Simulation summary

When Zr4Ti4CuAg3 (Cm, monoclinic) is calculated with r2SCAN, the average DOS within approximately ±0.4 eV of the Fermi level is 0.760 states/eV per atom.
When Fe2WCSn (P4/mmm, tetragonal) is calculated with HISS, the computed band gap is 0.00 eV.
We ran PBEsol on Ti2BN (Cmcm, orthorhombic) ([010] axis strained uniaxially by +1.5%) and found that its atomic volume is 10.0 Å^3/atom.
We ran r2SCAN on CrTi2HfN4 (R3m) (remark: doubtful: it includes the strain energy of another functional's geometry) and found that its formation energy is -1.65 eV/atom.
When YSc2Ga2N5 (R3m, rhombohedral) is calculated with r2SCAN, the atomic volume is 11.3 Å^3/atom.
We ran PBEsol on Ce2O2S (P-3m1, trigonal) (biaxial ε_∥ = +2%, (0001) plane) (remark: doubtful) and found that its average DOS within approximately ±0.2 eV of the Fermi level is 2.596 states/eV per atom.
When Cd3PbTe4 (Pm-3m, cubic) (lattice fixed to that of Hg3PbTe4) is calculated with PBEsol, the average DOS within approximately ±0.2 eV of the Fermi level is 0.272 states/eV per atom.
We ran BEEF-vdW on Mg2Ga2S5 (P-3m1) (-1% biaxial strain in the (0001) plane) and found that its atomic volume is 20.8 Å^3/atom.
We ran HSE06 on Ag2CdGeTe3S (Cm, monoclinic) (Cm chemical order, 50% hetero-pairs) and found that its volumetric mass density is 5.653 g/cm^3, its mean nearest-neighbour distance is 2.515 angstrom, its cell parameter a is 12.10 angstrom, its b is 8.948 angstrom, its unit-cell parameter c is 8.856 angstrom and its β (conventional cell) is 91.33 deg.
We ran DD-RSH-CAM on C8H4N2 (P21/c, monoclinic) (2 GPa) and found that its computed band gap is 5.34 eV.
When ordered HfV3Si0.5Ge1.5 (C2, monoclinic) is calculated with PET-OMat-S (machine-learned potential) (remark: without LO-TO splitting), the maximum zone-center phonon frequency (no LO-TO splitting) is 393 cm⁻¹.
We ran r2SCAN on Nb8Re (I4/mmm, tetragonal) (16 GPa) and found that its average DOS within approximately ±0.2 eV of the Fermi level is 0.984 states/eV per atom.
When Tl2FeFCl3 (Immm, orthorhombic) is calculated with LDA (remark: not the ground state; doubtful: it includes the strain energy of another functional's geometry), the formation energy is -1.13 eV/atom.
When GaSc3N3As (P3m1, trigonal) is calculated with SCAN+rVV10, the atomic volume is 16.1 Å^3/atom.
We ran DD-r2SCANH on C14H16N2O6 (P-1, triclinic) (2 GPa) and found that its computed band gap is 3.17 eV.
When WTeO6 (P-3) is calculated with MACE-MPA-0 (machine-learned potential), the compression modulus is 73 GPa.
We ran MACE-MPA-0+D3(BJ) (machine-learned potential) on Rb2SI4 (I4/mmm, tetragonal) and found that its formation energy is -1.09 eV/atom.
When ordered Sn0.2Ge0.8Se0.6Te0.4 (I4mm, tetragonal) (biaxial ε_∥ = -1%, (110) plane) is calculated with MACE-MPA-0 (machine-learned potential), the atomic volume is 25.7 Å^3/atom.
We ran PBEsol on MgZn2O3 (I-4m2, tetragonal) (remark: without LO-TO splitting) and found that its maximum zone-center phonon frequency (no LO-TO splitting) is 579 cm⁻¹.
We ran r2SCAN+rVV10 on ordered HfWS0.5Se3.5 (P3m1, trigonal) and found that its computed band gap is 0.00 eV.
When PbCdSe2 (P4/mmm, tetragonal) (lattice fixed to that of PbHgSe2) is calculated with optB88-vdW, the average DOS within approximately ±0.2 eV of the Fermi level is 0.330 states/eV per atom.
When FePd2Co2Pt4 (Cm, monoclinic) is calculated with LDA, the computed band gap is 0.00 eV.
When MgSc2HfN4 (P2/m) is calculated with PET-MAD-S 1.6 (machine-learned potential), the G_H is 163.1 GPa, the Hill Young's modulus E_H is 383.6 GPa, the Poisson's ratio (Hill) is 0.176, the longitudinal wave velocity of the polycrystalline aggregate is 8.004 km s⁻¹, the speed of sound (shear waves, polycrystal) is 5.019 km s⁻¹ and the Debye characteristic temperature from elastic data is 735.9 K.
When InGa5P3As3 (Pmm2) is calculated with HSE06, the computed band gap is 1.72 eV.